{"formula": "InGaZnO₄ (amorphous, low density, 5.53 g/cm³)", "case": "Zn atom (neighbours O at 1.97, 1.98, 2.16 and 2.33 Å; H at 1.68 Å; nearest metal Zn at 2.85 Å; 1.68 Å from the defect) at interstitial H (charge -1; as H on metal; nearest metals Zn at 1.7 Å, Zn at 1.9 Å, Zn at 2.1 Å, Ga at 2.7 Å and Zn at 2.7 Å)", "xc": "r²SCAN", "remark": "such values missed their lab check; a learned potential made the glass; usually not the lowest form at this charge", "⁶⁷Zn quadrupolar coupling constant C_Q [MHz]": 14.9, "electric field gradient asymmetry parameter": 0.72}